With r2SCAN, we obtain for Ni2Sc8N8H (space group C2/m, No. 12) a shear modulus of elasticity of 140 GPa and a Young's modulus of elasticity of 341 GPa.
With r2SCAN, we obtain for NaSrLaZn3O6 (space group P1, No. 1) a computed E_gap of 2.89 eV.
With r2SCAN, we obtain for a Ti3NbN4(10-13) slab (space group P6_3/mmc, No. 194) an E_surf of 2.16 J m⁻².
With r2SCAN, we obtain for Cs3CuSnTe4 (space group P2_12_12_1, No. 19) a mean atomic volume of 42.4 Å^3/atom.
With r²SCAN+rVV10, we obtain for PbSnGeTe3 (space group P3m1) a mass per unit volume of 7.02 g/cm³, an E_hull (compound itself excluded from the hull) of 29 meV per atom and an atomisation energy per atom of 3.28 eV atom⁻¹.
Calculations on BaLaAgO2 (space group Cmcm, No. 63) with TASK yield a TASK-calculated energy separation between the lowest direct gap and the fundamental gap of 0.39 eV.
Calculations on Rb2Ce2S5 (space group Cmce, No. 64) with HSE06, with r²SCAN's spin-orbit correction yield a computed photodiode band gap of 1.33 eV.
Calculations on BaLaZrTiN4 (space group P4mm, No. 99) with r²SCAN+rVV10, for the best-conducting or the mean polarisation (remark: above a zero of ε1 at 0.75 eV that is too damped to count) yield a lowest plasmon resonance energy (max-conductivity or avg. polarization) of 1.57 eV.
With r²SCAN+rVV10, we obtain for a Hf2Te3(2-1-16) slab (space group R-3, No. 148) a vacuum work function of 3.94 eV.
With r2SCAN, we obtain for MoNiB2 (space group Pnma) a formation enthalpy of -0.42 eV atom⁻¹.
With r²SCAN+rVV10, we obtain for LaAsSe (space group Pnma, No. 62) a formation enthalpy of -1.81 eV atom⁻¹.
Calculations on LiPtAsO5 (space group P-1, No. 2) (temperature: 300) with Boltzmann equation in PET-MAD, on a structure that the potential relaxed and DFT didn't yield an average κ_L at 300 K (MLIP, BTE) of 24.67 W/(m K), a MLIP-BTE lattice thermal conductivity κ_L in the best-conducting direction at 300 K of 44.38 W/(m K), a Boltzmann-transport lattice thermal conductivity κ_l along the poorest-conducting direction at 300 K from a machine-learned force field of 3.55 W/(m K), a κ_L anisotropy (max/min) at 300 K from the phonon BTE with an ML potential of 12.50, an average isotopically pure lattice thermal conductivity at 300 K (BTE, machine-learning potential) of 24.81 W/(m K) and a mean relative phonon linewidth at 300 K (BTE, machine-learning potential) of 1.09 %.
Calculations on Er2SnS5 (space group Imm2) with r2SCAN yield a mean atomic volume of 25.7 Å^3/atom.
Experiment gives Sb2Se3 (Pnma) a cohesive energy of 2.82 eV per atom (heats of formation). Experiment gives Sb2Se3 (orthorhombic, Pnma) a density of 5.84 g/cm³. With r²SCAN+rVV10, we obtain for Sb2Se3 (space group P-3m1) a mass per unit volume of 5.77 g/cm³, an E_hull (compound itself excluded from the hull) of 22 meV per atom and an atomisation energy per atom of 3.01 eV atom⁻¹.
With DD-r²SCANH with spin-orbit coupling, we obtain for LiAuGe2Cl6 (space group Pa-3) a computed E_gap of 5.76 eV.
With HSE06+D3, we obtain for hafnium disulfide (space group P6_3/mmc, No. 194) a formation enthalpy of -1.54 eV atom⁻¹.